Calculated properties

According to HSE06 hybrid DFT, a Mg5Zn4Al4(101) slab [I4/m] (3.8 Å thick film) (remark: doubtful: it includes the strain energy of another functional's geometry) has a γ_surf of 0.90 J/m^2.
At the PET-OMat-S (machine-learned potential) level, a Ba2SrIn(110) slab [I-4] (10.0 Å thick film) shows a γ_surf of 0.30 J/m^2.